Simulation summary

formula	symmetry	system	functional	remark	result
YScSb2	-	(001) film, about 8 Å thick ({110} on the underlying cubic axes), with As for the outermost Sb	HSEsol	-	electron affinity 3.43 eV
Pt3Ag2	I4/mmm	(110) surface, 5.9 Å film	TASK	-	work function 4.66 eV
NbSeI3	C2/c	Cl atom occupying a Se lattice site (ClSe), 1 out of 8	rVV10	doubtful: it relaxed to a cell whose proportions differ from the given one's by over 8%	net spin moment of the cell 1 μB; largest spin moment on one atom 0.284 μB
FrLiMgTe2	I-4m2	(100) surface, 11.5 Å film	BEEF-vdW	doubtful: the cells may differ in a second way, such as a distortion that only some of them made, so their differences needn't come from the stated change	ionization energy 4.64 eV